First-principles data

[RPBE//rev-vdW-DF2] SiI2_ads on copper (111) (remark: the same calculation in rev-vdW-DF2 missed its lab check; some starts fell apart, so it may be short-lived): binding energy to the surface (negative if bound) = -1.32 eV, formation energy taking HI(g), SiH4(g) and H2(g) as reference states = -1.35 eV